[rev-vdW-DF2] reaction TaH2(Cp)* → TaH(Cp)* + H* on N-terminated ε-TaN(10-11) (remark: the barrier may be too low, as DFT didn't follow the whole path): transition-state Ta–H bond length for the bond being broken = 2.63 angstrom, TS imaginary mode frequency with a frozen slab (absolute value) = 473 cm-1, Bader charge on the adsorbate in the transition state (net) = 0.05 e, ZPE correction to Ea,fwd = -0.12 eV